{"formula": "V_O in a-In-Ga-Zn-O (In:Ga:Zn = 3:1:1)", "case": "average over sites, Fermi energy at the conduction band bottom, with respect to ½O2", "xc": "HSE06", "remark": "a learned potential made the glass; not checked against measurements; some of its traps are shallow in r2SCAN, and may ionise in a larger cell", "formation energy in charge state 0 [eV]": 3.30}